Simulation summary

In the lab, Ag (Fm-3m) shows a mean surface energy of 1.14 J/m². the hcp silver (0001) surface (12.0 Å thick film) was studied in DFT-PBE, where its surface energy σ equals 0.75 J/m^2.

Within DFT-PBE, the (11-20) surface of NiTeSe (space group P3m1) (9.3 Å film) (remark: doubtful: it includes the strain energy of another functional's geometry) is found to have a surface energy σ of 0.57 J/m^2.